First-principles data

With r2SCAN+rVV10, we obtain for tetrakis(tert-butoxo)hafnium adsorbed on a full inhibitor layer of bis(dimethylamino)dimethylsilane (bound by SiMe2(NMe2)2 → SiC4H12N* + C2H6N*; 1.3 per nm²), less one molecule per cell, on clean (110) facet of W (1.48 nm² cell) (remark: not checked against measurements; crowded by its periodic images) a molecular adsorption energy (negative if bound) of -1.16 eV. With PBEsol on r2SCAN+rVV10 geometries, we obtain for an unsupported (001) nanosheet comprising 12 cationic layers of orthorhombic Pca21-Hf$_{0.5}$Zr$_{0.5}$O$_2$ (polar axis c, Hf and Zr in alternate planes, with 2 H2O taken up on each face and 1 × (H⁺ taken off on the positive face and H⁺ added on the negative face) per 26 Å² cell) (remark: not checked against measurements; rough, as the bare film leaves this phase) a total adsorption energy E$_{ads}$ of H$_2$O per cell, referenced to the clean film (negative = exothermic) of -6.433 eV.